DFT results

formula, system, theory, remark, result
a-HfO₂ with an OH site density of 6.7 sites/nm², "HfCl4 adsorbed on a full inhibitor layer of 1,2,4-triazole (bound by triazole + OH* → C2H2N3* + H2O; 4.2 per nm²), less one molecule per cell,, surface cell area 1.19 nm²", ωB97M-V//r2SCAN+rVV10, "not checked against measurements; one patch of a glass that a learned potential made; the adsorbed precursor has a lower state, perhaps behind a barrier", "molecular adsorption energy, E(surface + molecule) − E(surface) − E(molecule) -1.52 eV"
clean silicon (100) with p(2×2) buckled dimers versus amorphous HfO₂ with OH groups at a density of 6.7 nm⁻², "initial uptake of Ge2H6 with no inhibitor, precursor supplied at 10 Pa", transition-state theory on optB88-vdW//r2SCAN+rVV10 (no better than guessing on published processes), "r2SCAN+rVV10 missed its lab check on sticking probabilities; first steps on ideal surfaces, not a film's selectivity; one patch of a glass that a learned potential made; the limits are for a further step that takes 1 s or no time; this approach missed its lab check on selectivity; uptake on HfO2 is rough", lower limit of the log10 uptake rate ratio (bare Si/HfO₂) at 400 °C 4.9; lower limit of the log10 uptake rate ratio (bare Si/HfO₂) at 500 °C 4.2; lower limit of the log10 uptake rate ratio (bare Si/HfO₂) at 600 °C 2.6; upper bound on log₁₀[r_uptake(bare Si)/r_uptake(HfO₂)] at T = 400 °C 7.4; upper bound on log₁₀[r_uptake(bare Si)/r_uptake(HfO₂)] at T = 500 °C 6.5; upper bound on log₁₀[r_uptake(bare Si)/r_uptake(HfO₂)] at T = 600 °C 6.5